DFT results

SrRh2Si (strontium rhodium silicide) (Pmmn) by r²SCAN → shortest Rh–Si bond length 2.41 Å, shortest Sr–Rh bond length 3.05 Å
Nb2NiRuSn2 (I-42d) by r²SCAN → shortest Ni–Sn bond length 2.59 Å, shortest Nb–Ru bond length 2.62 Å